{"formula": "Au2TaZr7C4As2", "sg": "Cm", "case": "near configuration", "xc": "HSE06", "density of states within about 0.4 eV of the Fermi level [states/eV per atom]": 0.412}